{"formula": "indium zinc oxide (amorphous, 2 In per 1 Zn)", "case": "In atom (bonded to 6 O; 3.66 Å from the defect) at an O vacancy (charge +2; the missing O was bonded to 2 In and 2 Zn; nearest metals Zn at 2.1 Å, In at 2.4 Å, Zn at 2.5 Å, In at 2.7 Å and In at 3.2 Å)", "xc": "HSE06 on r2SCAN geometries", "remark": "such values missed their lab check, which had only other elements; a learned potential made the glass", "C_Q(¹¹⁵In) [MHz]": -166}
{"formula": "amorphous In-Ga-Zn oxide (In:Ga:Zn = 4:1:1)", "case": "In atom (bonded to 6 O; 3.73 Å from the defect) at an O vacancy with one H 3.5 Å away (charge -1; as H on metal; the missing O was bonded to 2 In and 1 Ga; the metals nearest to the vacant site are In at 1.7 Å, In at 1.8 Å, In at 2.1 Å, In at 3.0 Å and In at 3.6 Å)", "xc": "LAK on r2SCAN geometries", "remark": "such values missed their lab check, which had only other elements; a learned potential made the glass; it may ionize in a larger cell; metals trap two of the electrons, and in HSE06 such forms are almost never as stable as charge +1", "C_Q(¹¹⁵In) [MHz]": -132}
{"formula": "indium gallium oxide (amorphous, 1 In per 2 Ga)", "case": "In atom (bonded to 6 O; 3.02 Å from the defect) at interstitial H (charge +1; as a hydroxyl; nearest metals Ga at 2.4 Å, In at 2.6 Å, In at 2.7 Å, In at 3.0 Å and Ga at 3.1 Å)", "xc": "HSE06 on r2SCAN geometries", "remark": "such values missed their lab check, which had only other elements; a learned potential made the glass", "C_Q(¹¹⁵In) [MHz]": 296}
{"formula": "indium zinc oxide (amorphous, 5 In per 1 Zn)", "case": "In atom (bonded to 6 O; 3.79 Å from the defect) at an O vacancy holding two H (charge 0; as two H on metals; the missing O was bonded to 2 In and 1 Zn; nearest metals Zn at 1.9 Å, In at 2.2 Å, In at 2.4 Å, Zn at 3.2 Å and In at 3.4 Å)", "xc": "r2SCAN", "remark": "such values missed their lab check, which had only other elements; a learned potential made the glass; the structure isn't a minimum in HSE06", "C_Q(¹¹⁵In) [MHz]": 209, "EFG asymmetry parameter η": 0.82}
{"formula": "amorphous In2O3", "case": "In atom (bonded to 6 O; 3.50 Å from the defect) at interstitial H (charge +1; as a hydroxyl; nearest metals In at 2.4 Å, In at 2.4 Å, In at 2.5 Å, In at 2.7 Å and In at 3.5 Å)", "xc": "HSE06 on r2SCAN geometries", "remark": "such values missed their lab check, which had only other elements; a learned potential made the glass; the structure isn't a minimum in HSE06", "C_Q(¹¹⁵In) [MHz]": -108}
{"formula": "amorphous In-Zn oxide (In:Zn = 1:2)", "case": "In atom (bonded to 6 O at 2.12 to 2.43 Å), defect-free, quenched sample 7", "xc": "r2SCAN with semicore states", "remark": "such values missed their lab check, which had only other elements; a learned potential made the glass", "C_Q(¹¹⁵In) [MHz]": 137}
{"formula": "amorphous In-Ga-Zn oxide (In:Ga:Zn = 3:2:1)", "case": "In atom (bonded to 6 O; 3.31 Å from the defect) at interstitial H (charge +1; as a hydroxyl; nearest metals Zn at 2.3 Å, Ga at 2.4 Å, In at 2.6 Å, Ga at 3.0 Å and In at 3.0 Å)", "xc": "HSE06 on r2SCAN geometries", "remark": "such values missed their lab check, which had only other elements; a learned potential made the glass", "C_Q(¹¹⁵In) [MHz]": 236}
{"formula": "indium gallium oxide (amorphous, 2 In per 1 Ga)", "case": "In atom (bonded to 6 O at 2.12 to 2.63 Å), undefected host, quenched structure no. 3", "xc": "LAK on r2SCAN geometries", "remark": "such values missed their lab check, which had only other elements; a learned potential made the glass", "C_Q(¹¹⁵In) [MHz]": -192}
{"formula": "amorphous oxide with a metal composition of In:Ga:Zn = 2:1:3", "case": "In atom (bonded to 6 O at 2.08 to 2.41 Å), undefected host, quenched structure no. 3", "xc": "LAK on r2SCAN geometries", "remark": "such values missed their lab check, which had only other elements; a learned potential made the glass", "C_Q(¹¹⁵In) [MHz]": 195}
{"formula": "amorphous oxide with a metal composition of In:Ga:Zn = 10:1:1", "case": "In atom (bonded to 5 O; 2.87 Å from the defect) at interstitial H (charge +1; as a hydroxyl; nearest metals In at 2.8 Å, Zn at 2.8 Å, In at 2.9 Å, Ga at 3.4 Å and In at 3.7 Å)", "xc": "LAK on r2SCAN geometries", "remark": "such values missed their lab check, which had only other elements; a learned potential made the glass; includes a lasting rearrangement of the glass", "C_Q(¹¹⁵In) [MHz]": -269}
{"formula": "amorphous oxide with a metal composition of In:Ga:Zn = 2:3:1", "case": "In atom (neighbours O at 2.04, 2.07, 2.11 and 2.21 Å; H at 1.85 Å; nearest metal Ga at 3.16 Å; 1.85 Å from the defect) at an O vacancy holding two H (charge 0; as two H on metals; the missing O was bonded to 1 In and 2 Ga; nearest metals Ga at 2.0 Å, In at 2.1 Å, Ga at 2.5 Å, In at 3.0 Å and Ga at 3.4 Å)", "xc": "LAK on r2SCAN geometries", "remark": "such values missed their lab check, which had only other elements; a learned potential made the glass", "C_Q(¹¹⁵In) [MHz]": -211, "EFG asymmetry parameter η": 0.46}
{"formula": "indium gallium oxide (amorphous, 1 In per 1 Ga)", "case": "In atom (bonded to 5 O; 2.60 Å from the defect) at interstitial H (charge +1; as a hydroxyl; nearest metals Ga at 2.5 Å, In at 2.6 Å, Ga at 2.6 Å, Ga at 2.7 Å and In at 2.8 Å)", "xc": "LAK on r2SCAN geometries", "remark": "such values missed their lab check, which had only other elements; a learned potential made the glass; includes a lasting rearrangement of the glass", "C_Q(¹¹⁵In) [MHz]": -146}
{"formula": "amorphous oxide with a metal composition of In:Ga:Zn = 1:1:2", "case": "In atom (bonded to 5 O; to 6 O without the defect; 2.27 Å from the defect) at an O vacancy (charge +2; the missing O was bonded to 2 In, 1 Ga and 1 Zn; nearest metals In at 2.3 Å, Zn at 2.5 Å, Ga at 2.8 Å, In at 2.8 Å and Ga at 3.0 Å)", "xc": "LAK on r2SCAN geometries", "remark": "such values missed their lab check, which had only other elements; a learned potential made the glass", "C_Q(¹¹⁵In) [MHz]": 209}
{"formula": "amorphous oxide with a metal composition of In:Ga:Zn = 1:1:4", "case": "In atom (bonded to 5 O; 3.18 Å from the defect) at interstitial H (charge +1; as a hydroxyl; nearest metals Zn at 2.4 Å, Zn at 2.5 Å, Zn at 2.5 Å, Zn at 2.7 Å and In at 3.2 Å)", "xc": "LAK on r2SCAN geometries", "remark": "such values missed their lab check, which had only other elements; a learned potential made the glass", "C_Q(¹¹⁵In) [MHz]": 251}
{"formula": "indium gallium oxide (amorphous, 1 In per 5 Ga)", "case": "In atom (bonded to 5 O; 3.81 Å from the defect) at an O vacancy (charge 0; the missing O was bonded to 2 In and 2 Ga; nearest metals Ga at 1.0 Å, Ga at 2.2 Å, In at 2.2 Å, In at 2.8 Å and Ga at 3.2 Å)", "xc": "r2SCAN", "remark": "such values missed their lab check, which had only other elements; a learned potential made the glass", "C_Q(¹¹⁵In) [MHz]": 159, "EFG asymmetry parameter η": 0.51}
{"formula": "amorphous InGaZnO4 (cooled at 3 K/ps)", "case": "In atom (bonded to 5 O; 3.29 Å from the defect) at an O vacancy (charge +2; the missing O was bonded to 1 In and 1 Ga; nearest metals In at 2.3 Å, Zn at 2.9 Å, Ga at 3.1 Å, In at 3.2 Å and In at 3.3 Å)", "xc": "r2SCAN", "remark": "such values missed their lab check, which had only other elements; a learned potential made the glass; includes a lasting rearrangement of the glass", "C_Q(¹¹⁵In) [MHz]": -200, "EFG asymmetry parameter η": 0.34}